scission of surface-bound Si(CH3)(OH) into surface-bound CH3 and SiOH on Ru(0001) was studied in r²SCAN+rVV10//rev-vdW-DF2 (remark: not checked against measurements), where its ΔE_rxn (species adsorbed separately) equals -0.35 eV.
Within r²SCAN+rVV10//rev-vdW-DF2, the elementary step HCOOH* → HCOO* + H* on Cl-covered Mo(110) with 5.3 preadsorbed Cl atoms per nm² (1.12 nm² cell) (remark: not checked against measurements; the layer rearranges into a higher form than its reference, and a lower one may exist) is found to have a ΔE_rxn (species adsorbed separately) of -1.38 eV.